DFT results

| crystal | space group | method | result |
|---|---|---|---|
| As1 S5 Se1 | P1 | r²SCAN+rVV10 | ε_STH − ε_VBM 0.28 eV; self-trapping energy EST of a hole 0.057 eV |
| Rb2Sn3O7 | Pnma | r²SCAN | ε_STH − ε_VBM 1.18 eV; self-trapping energy EST of a hole 0.27 eV; STH level depth on oxygen 1.18 eV |